Calculated properties

SiH2Cl2 adsorbed on Si-terminated PtSi(011) (axes b < a < c) precovered with 4.4 PF3 per nm² (1.58 nm² surface supercell) was studied in rev-vdW-DF2 (remark: the layer has a lower arrangement that the search missed; the search may have missed a lower arrangement of the layer), where its Cl–Si bond length in the adsorbate equals 2.06 Å and its Si–H bond length in the adsorbate equals 1.48 Å.